We ran DFT-r2SCAN on NaMnPO5 (P-1, no. 2) (remark: doubtful) and found that its CBM effective mass is 2.30 m_e.

When Na2ScAsSe2S2 (P2/m, no. 10) (on the lattice of Na2ScSbSe2S2) is calculated with optPBE-vdW (remark: doubtful), the CBM effective mass is 0.27 m_e.

When LiLa2FeO6 (R-3, no. 148) is calculated with DFT-PBEsol (remark: not the ground state), the CBM effective mass is 1.09 m_e.

When Na4CdAs2 (R-3m, no. 166) (+2.4% biaxial strain in the (0001) plane) is calculated with DFT-HSE06, the CBM effective mass is 0.17 m_e.